When MgPt3Ga2 [P6/mmm] is calculated with r2SCAN, the colour CIELAB (L*) is 82, the colour CIELAB (a*) is 0.00, the colour CIELAB (b*) is 2 and the colour CIELAB (C*) is 2.
We ran r2SCAN on Cu2AuZn3 [Cmmm] and found that its colour CIELAB (L*) is 86, its colour CIELAB (a*) is 1, its colour CIELAB (b*) is 7 and its colour CIELAB (C*) is 7.
When YbMnO4 [I41/amd] is calculated with r2SCAN+U, the colour CIELAB (L*) is 51, the colour CIELAB (a*) is -4, the colour CIELAB (b*) is 1 and the colour CIELAB (C*) is 4.
We ran r2SCAN on BaIn2Zn2 [P4/nmm] and found that its colour CIELAB (L*) is 78, its colour CIELAB (a*) is 3, its colour CIELAB (b*) is -2 and its colour CIELAB (C*) is 4.
When CuInNbZn [Pmmm] is calculated with r2SCAN, the colour CIELAB (L*) is 70, the colour CIELAB (a*) is 0.00, the colour CIELAB (b*) is -2 and the colour CIELAB (C*) is 2.
When ScYZn4 [P6/mmm] is calculated with r2SCAN, the colour CIELAB (L*) is 76, the colour CIELAB (a*) is 3, the colour CIELAB (b*) is 9 and the colour CIELAB (C*) is 10.
We ran r2SCAN on PPd5Ta [P4/mmm] and found that its colour CIELAB (L*) is 80, its colour CIELAB (a*) is 2, its colour CIELAB (b*) is 7 and its colour CIELAB (C*) is 7.
We ran r2SCAN on PdRuSnZn [Pmmm] and found that its colour CIELAB (L*) is 72, its colour CIELAB (a*) is 3, its colour CIELAB (b*) is -1 and its colour CIELAB (C*) is 3.
When C14 Fe2Zr [P6_3/mmc] is calculated with r2SCAN, the colour CIELAB (L*) is 82, the colour CIELAB (a*) is -2, the colour CIELAB (b*) is 6 and the colour CIELAB (C*) is 6.
When C2Nb3Sn2Zr [P3m1] is calculated with r2SCAN, the colour CIELAB (L*) is 73, the colour CIELAB (a*) is 3, the colour CIELAB (b*) is -1 and the colour CIELAB (C*) is 3.
We ran r2SCAN on TeZr3 [P2_1/m] and found that its colour CIELAB (L*) is 77, its colour CIELAB (a*) is 0.00, its colour CIELAB (b*) is 2 and its colour CIELAB (C*) is 2.
When AsNiPd [P-62m] is calculated with r2SCAN, the colour CIELAB (L*) is 77, the colour CIELAB (a*) is 1, the colour CIELAB (b*) is 2 and the colour CIELAB (C*) is 2.
When Co7Ni [Fm-3m] is calculated with r2SCAN, the colour CIELAB (L*) is 83, the colour CIELAB (a*) is 2, the colour CIELAB (b*) is 5 and the colour CIELAB (C*) is 5.
We ran r2SCAN on Y4Pt3Zn [Imm2] and found that its colour CIELAB (L*) is 75, its colour CIELAB (a*) is 9, its colour CIELAB (b*) is 4 and its colour CIELAB (C*) is 10.
We ran r2SCAN on AgAu6Ga2 [Amm2] and found that its colour CIELAB (L*) is 88, its colour CIELAB (a*) is -1, its colour CIELAB (b*) is 6 and its colour CIELAB (C*) is 6.
When InPdZn11 [C2/m] is calculated with r2SCAN, the colour CIELAB (L*) is 92, the colour CIELAB (a*) is -1, the colour CIELAB (b*) is 0.00 and the colour CIELAB (C*) is 1.
When Al2Ir3Ti2 [R-3m] is calculated with r2SCAN, the colour CIELAB (L*) is 74, the colour CIELAB (a*) is 2, the colour CIELAB (b*) is -1 and the colour CIELAB (C*) is 2.
When filled beta-Mn-type Mo3NNi2 is calculated with r2SCAN, the colour CIELAB (L*) is 84, the colour CIELAB (a*) is 0.00, the colour CIELAB (b*) is 1 and the colour CIELAB (C*) is 1.
When Y6SiP2Se3 [C2/m] is calculated with r2SCAN, the colour CIELAB (L*) is 59, the colour CIELAB (a*) is 1, the colour CIELAB (b*) is 0.00 and the colour CIELAB (C*) is 1.
When Ag2Au2Pd2Pt [C2/m] is calculated with r2SCAN, the colour CIELAB (L*) is 82, the colour CIELAB (a*) is 1, the colour CIELAB (b*) is 5 and the colour CIELAB (C*) is 5.
When BaCoGaMg2 [P4/mmm] is calculated with r2SCAN, the colour CIELAB (L*) is 74, the colour CIELAB (a*) is 1, the colour CIELAB (b*) is -4 and the colour CIELAB (C*) is 5.
When La5Ge3P [P63/mcm] is calculated with r2SCAN, the colour CIELAB (L*) is 73, the colour CIELAB (a*) is -2, the colour CIELAB (b*) is 2 and the colour CIELAB (C*) is 3.
When Cu2Sn [P4/nmm] is calculated with r2SCAN, the colour CIELAB (L*) is 82, the colour CIELAB (a*) is 9, the colour CIELAB (b*) is -2 and the colour CIELAB (C*) is 9.
When Ga3Hf2Zn3 [Pmmm] is calculated with r2SCAN, the colour CIELAB (L*) is 79, the colour CIELAB (a*) is -2, the colour CIELAB (b*) is -2 and the colour CIELAB (C*) is 3.